First-principles data

gas-phase reaction PtHF5 + H2 → PtH2F4 + HF
functional: CCSD(T)//ωB97X-D3(BJ)
remark: the same calculation in ωB97M-V missed its lab check on transition metals' reaction enthalpies; a large T1 diagnostic; a species has a lower, rearranged form; strong spin-orbit coupling is left out
heat of reaction ΔH at 298 K: -521.8 kJ/mol

homogeneous gas reaction in which PtCl2(CO)2 oxidatively adds SiHCl3 to afford PtH(SiCl3)Cl2(CO)2
functional: CCSD(T)//ωB97X-D3(BJ)
remark: the same calculation in ωB97M-V missed its lab check on transition metals' reaction enthalpies
heat of reaction ΔH at 298 K: 26.3 kJ/mol

the gas-phase protolysis Ni(acac)2 + HCOOH → Ni(HCOO)(acac) + Hacac, Hacac: acetylacetone (enol), acac: acetylacetonate
functional: PBE0-D3(BJ)//ωB97X-D3(BJ)
remark: the same calculation in ωB97M-V missed its lab check on transition metals' reaction enthalpies; a ground state's spin is unsure
heat of reaction ΔH at 298 K: 30.1 kJ/mol

gas-phase insertion MoH2(EtCp)2 + SiF2 → MoH(SiHF2)(EtCp)2
functional: r2SCAN-D4//ωB97X-D3(BJ)
remark: the same calculation in ωB97M-V missed its lab check on transition metals' reaction enthalpies
heat of reaction ΔH at 298 K: -212.2 kJ/mol